Calculations on a slab model of the orthorhombic Pca21 Hf0.5Zr0.5O2 (101) surface (free-standing, 8 cation layers) (polar axis along c, alternating Hf and Zr planes, clean surfaces) with r²SCAN+rVV10 (remark: not checked against measurements) yield a mean cation Bader charge in cation layer 7 (counted from the polarization's positive face) of 2.66 e and a mean cation Bader charge in cation layer 8 (counted from the polarization's positive face) of 2.59 e.